First-principles data

| formula | space group | functional | result |
|---|---|---|---|
| orthorhombic BaPdIn2 | Cmcm, orthorhombic | DFT-r2SCAN | B0 45 GPa |
| monoclinic C10H10Br4Cl2CuN2 | C2/c, monoclinic | r2SCAN+rVV10 | hole eff. mass (b direction) 7.4 mₑ |